First-principles data

Crystal & Symmetry & Method & Result \\
\hline
Ge1 Pd1 Si2 Sr1 & No. 107 & r²SCAN & electron occupation of the 3p subshell per silicon atom 2.8; silicon 3p band centre (filled states only, Fermi level at zero) -3.61 eV \\
C10H16MoN6 & No. 2 & r2SCAN+rVV10 & electron occupation of the 1s subshell per hydrogen atom 0.6; occupied H 1s band center relative to the valence band maximum -7.18 eV \\
C8H14 & No. 14 & r2SCAN+rVV10 & electron occupation of the 2p subshell per carbon atom 3.2; occupied C 2p band center relative to the valence band maximum -4.02 eV; electron occupation of the 1s subshell per hydrogen atom 0.7; occupied H 1s band center relative to the valence band maximum -4.50 eV \\
Rb3TiOF5 & I4mm & r²SCAN & electron occupation of the 2p subshell per fluorine atom 5.7; occupied F 2p band center relative to the valence band maximum -2.34 eV \\